With r2SCAN+rVV10, we obtain for PaSeSBr (P3m1) a m<sub>e</sub>* (∥ ab) of 9.4 m_0 and a m<sub>e</sub>*[001] of 19 m_0.

Calculations on monoclinic La<sub>3</sub>CoGe (P2<sub>1</sub>/m) with DFT-r2SCAN yield an ε′(633 nm) of 4.9 and an imaginary part of the dielectric function at 633 nm of 21.